DFT results

According to transition-state theory on optB88-vdW//r2SCAN+rVV10, the reaction [C2H5S2]* + MoO2Cl2 → Cl* + [C2H5S2]MoO2Cl at a full inhibitor layer of 1,2-ethanedithiol (bound by ethanedithiol + OH* → C2H5S2* + H2O; 2.7 per nm²) on a-Al2O3 (7.2 OH/nm²) (1.11 nm² cell, gas at 10 Pa) (remark: not checked against measurements; an unconfirmed saddle; in the adsorbed product the ligand only bridges to the surface; one patch of a glass that a learned potential made; the slab has a lower form; with estimated vibrations) has a decadic logarithm of the reverse reaction rate constant, k in s⁻¹, at 400 °C of 7.1.